First-principles data

With r2SCAN, we obtain for an extra He atom in amorphous TaN (mean over cells) (remark: not checked against measurements; one hop may have a higher saddle; an unconverged hop may be higher; the chain of hops may not join up in DFT; a learned potential made the glass) a zero-point correction to the activation energy of permeation (from He gas) of 0.10 eV and a zero-point correction to the activation energy of diffusion of 0.03 eV.

With r2SCAN, we obtain for one additional O atom incorporated in an amorphous Ni₅₀Ta₅₀ matrix (mean over cells) (remark: not checked against measurements; a learned potential made the glass) a zero-point correction to the activation energy of permeation (from triplet O2 gas) of 0.01 eV.

With r2SCAN, we obtain for an extra S atom in amorphous Ti35Si22N43 (mean over cells) (remark: not checked against measurements; the glass itself settled at a saddle, which makes this unsure; a learned potential made the glass) a zero-point correction to the activation energy of permeation (from triplet S2 gas) of 0.02 eV.